Computed values

3C-SiC (F-43m) containing 1.5×10²¹ cm⁻³ of substitutional B_C (3.12% of the C sublattice), periodic charge-neutral doping, pristine r2SCAN lattice constants, SOC not included by HSE06 on r2SCAN geometries (remark: not checked against measurements; unreliable, as the coarse k-mesh may polarize the carriers falsely; its carriers are neither clearly free nor bound) → minority-spin CBM minus majority-spin CBM 0.005 eV